Computed values

Task: estimate the PBEsol on HSE06 geometries result for a copper substitutional in Si (charge 0, spin 1/2, about Cs symmetry, nucleus: Si with 4 Si at 2.34 to 2.36 Å, 2.34 Å from the atom with the most spin, mean of 2 alike) (remark: not the lowest state that a search found; not HSE06's ground state; a mean over unlike nuclei or directions; may be spin-contaminated; sensitive to the k-mesh; the isotropic part lacks core polarization).
Answer: isotropic ²⁹Si hyperfine parameter A_iso -9.02 MHz and anisotropic HF interaction constant b for ²⁹Si (defined by A∥ = a + 2b) -3.81 MHz